| crystal | symmetry | case | theory | remark | mean free path below which phonons carry 50% of the heat [nm] |
|---|---|---|---|---|---|
| IGZO | R3m | Er_Zn center, ordered model, q = +1, n_def = 1×10²⁰ cm⁻³, T = 300 K, BTE-RTA without phonon-carrier scattering | r²SCAN + T-matrix and Boltzmann transport | this method missed its lab check on dopants that give free carriers; the defect's scattering is probably a little low; the real, disordered material conducts heat much less well | 160 |